DFT results

compound & system & functional & remark & nearest-neighbor W-Ru distance (shortest) [Å] & nearest-neighbor W-Al distance (shortest) [Å] & Bader charge q$_{B}$ of the W impurity [e] & change in grain boundary normal expansion with respect to the clean boundary [Å] \\
\hline
W substituting for Al at the Σ3 (111)[1-10] symmetric tilt grain boundary in CsCl-type RuAl & 6.49 solute atoms per nm² & DFT-r2SCAN & the solute's site lies off the boundary plane & 2.55 & 3.05 & 0.82 & 0.16 \\